Q: What does HSE06 give for a neutral hydrogen-site vacancy (V_H) (site 4 of 4) in a sheet of CuC3NH4I (calculated in a cell of 40 atoms)?
A: The calculated energy gap between occupied and unoccupied states is 1.305 eV, the cell spin magnetic moment is 1 μB and the maximum atom-resolved spin moment is 0.128 μB.

Task: estimate the r2SCAN+D3(BJ) result for a neutral selenium-site vacancy (V_Se) (6-fold site) in Sb2Se [P-3m1] (calculated in a cell of 36 atoms).
Answer: calculated energy gap between occupied and unoccupied states 0.000 eV

Task: estimate the r2SCAN+rVV10 result for Pb substituting for Al (site 1 of 2) in GaAl4N2P3 [I-4m2] (1 in 20).
Answer: calculated energy gap between occupied and unoccupied states 0.000 eV

Task: estimate the HSE06 result for thallium-site nickel (Ni_Tl) (site 1 of 2) in RbScTl2Cl6 [R3] (sublattice concentration 1/6).
Answer: calculated energy gap between occupied and unoccupied states 2.803 eV, cell spin magnetic moment 1 μB and maximum atom-resolved spin moment 0.962 μB

Task: estimate the PBEsol result for oxygen-site carbon (C_O) (site 1 of 2) in Ta2VO6 [P4_2/mnm] (sublattice concentration 1/24) (remark: not the ground state).
Answer: calculated energy gap between occupied and unoccupied states 0.000 eV

Q: What does HISS give for a two-dimensional structure of Cu2MoBr6?
A: The calculated energy gap between occupied and unoccupied states is 1.275 eV and the maximum atom-resolved spin moment is 1.687 μB.

Task: estimate the AM05 result for a neutral antimony-site vacancy (V_Sb) in Al3As2Sb [P6_3mc] (calculated in a cell of 48 atoms) (remark: doubtful: the moment doesn't fit the electron count, so bands are partly filled on this k-mesh).
Answer: calculated energy gap between occupied and unoccupied states 0.000 eV

Q: What does HSE12s give for La2FeSnO6 [R-3] (remark: not the ground state)?
A: The calculated energy gap between occupied and unoccupied states is 3.426 eV and the maximum atom-resolved spin moment is 3.644 μB.

Task: estimate the rVV10 result for molybdenum-site vanadium (next to 3 S and 3 Se) in WMo2S3Se3 [P3m1] (sublattice concentration 1/8).
Answer: calculated energy gap between occupied and unoccupied states 0.000 eV

Task: estimate the PBEsol result for neutral antisite arsenic on the indium sublattice (As_In) (site 2 of 4) in In2Ga2PAs3 [Pm] (calculated in a cell of 32 atoms).
Answer: calculated energy gap between occupied and unoccupied states 0.000 eV

Q: What does MS-PBEl give for a neutral gallium-site vacancy (V_Ga) (site 3 of 4) in InGa4Al2As7 [R3m] (calculated in a cell of 42 atoms)?
A: The calculated energy gap between occupied and unoccupied states is 0.000 eV.

Task: estimate the r2SCANh result for In6GaAs2Sb5 [R3m].
Answer: calculated energy gap between occupied and unoccupied states 0.094 eV

Q: What does HSE06 give for Pt substituting for Zn (site 2 of 2) in ZnAs2 [P21/c] (1 in 8)?
A: The calculated energy gap between occupied and unoccupied states is 0.108 eV.

Task: estimate the PBEsol result for phosphorus-site germanium (Ge_P) (next to 1 B) in InAlBP3 [P3m1] (sublattice concentration 1/27).
Answer: calculated energy gap between occupied and unoccupied states 0.000 eV

Q: What does MS1 give for a neutral iridium-site vacancy (V_Ir) in ZrTiFe2Ir2Al2 [P-4m2] (calculated in a cell of 32 atoms) (remark: doubtful: a missing or small moment may come from starting with too little spin, or none)?
A: The calculated energy gap between occupied and unoccupied states is 0.000 eV.

Q: What does HSE06 give for antimony-site vanadium (6-fold site) in Sb4Te3 [R-3m] (sublattice concentration 1/16) (remark: doubtful: the moment doesn't fit the electron count, so bands are partly filled on this k-mesh)?
A: The calculated energy gap between occupied and unoccupied states is 0.000 eV, the cell spin magnetic moment is 2.75 μB and the maximum atom-resolved spin moment is 2.613 μB.